First-principles data

1T-TiTe2 in P-3m1, sheet, 2 layers / PW91 / density of states within about 0.2 eV of the Fermi level 0.472 states/eV per atom
cubic TaNb in Pm-3m, cubic, (110) surface, 13.9 Å slab / LDA / density of states within about 0.2 eV of the Fermi level 1.306 states/eV per atom
La2Au2SnAs in P-6m2 / GGA-PBEsol / density of states within about 0.2 eV of the Fermi level 0.750 states/eV per atom
6R-CaSi<sub>2</sub> in R-3m, rhombohedral, (11-20) surface, 7.7 Å slab / r²SCAN+rVV10 / density of states within about 0.2 eV of the Fermi level 0.254 states/eV per atom
tetragonal IrCoSi<sub>4</sub> in P4/mmm, tetragonal / GGA-PBE / density of states within about 0.2 eV of the Fermi level 0.352 states/eV per atom
tetragonal Ti<sub>2</sub>NbN<sub>3</sub> in I4/mmm, tetragonal, (001) surface, 12.8 Å slab / LDA (VWN) / density of states within about 0.2 eV of the Fermi level 0.510 states/eV per atom
Sn3Ge2Pb in Imm2, (010) surface, 13.4 Å film / GGA-PBEsol / density of states within about 0.2 eV of the Fermi level 0.256 states/eV per atom
monoclinic HfTiSiGe in Pm, monoclinic, (010) surface, 16.5 Å slab / LDA / density of states within about 0.2 eV of the Fermi level 0.457 states/eV per atom